{"compound": "Hg₂AuRh₃Y₂", "space_group": "Pmmm, orthorhombic", "method": "a learned potential, quasi-harmonic to first order, on a structure that the potential relaxed and DFT didn't", "mean linear thermal expansion at 300 K by a learned potential [10⁻⁶/K]": 11.9, "mean linear thermal expansion from 300 to 1000 K by a learned potential [10⁻⁶/K]": 12.2, "mean Grüneisen parameter at 300 K by a learned potential": 2.18, "thermal pressure coefficient at 300 K by a learned potential [MPa/K]": 4.86, "thermal expansion along a at 300 K by a learned potential [10⁻⁶/K]": 13.5, "thermal expansion along b at 300 K by a learned potential [10⁻⁶/K]": 13.9}
{"compound": "TaNbOs8", "space_group": "C2", "method": "a learned potential, quasi-harmonic to first order, on a structure that the potential relaxed and DFT didn't", "mean linear thermal expansion at 300 K by a learned potential [10⁻⁶/K]": 5.0, "mean linear thermal expansion from 300 to 1000 K by a learned potential [10⁻⁶/K]": 5.2, "mean Grüneisen parameter at 300 K by a learned potential": 1.97, "thermal pressure coefficient at 300 K by a learned potential [MPa/K]": 5.29}